Computed values

Calculations on the ZnMgSSe (11-20) surface (space group P3m1) (d_slab = 6.1 Å) with PET-OMat-S (machine-learned potential) yield a γ_surf of 0.42 J/m².